First-principles data

Cs3Ga13As10 (space group R-3), no spin by r²SCAN+rVV10 → E_f -0.4 eV per atom